First-principles data

1. clean Ir(111), surface Ir atom (bonded to 9 Ir, and to C and Co of the adsorbate; 0.1 Å above the adsorbate-free surface's top heavy atom) beside intact adsorbed CoCp2, adsorbate coverage of 0.98 per nm²: RPBE ΔSCF on r2SCAN+rVV10 geometries (remark: its lab check passed, but had no case like this; partly dissociated, with a bond stretched by over 18%; may be in another magnetic state) Ir 4f7/2 core-level binding energy relative to E_F (calibrated against one experimental peak) 60.45 eV, Ir 4f7/2 chemical shift referenced to the substrate's own Ir 4f7/2 line -0.36 eV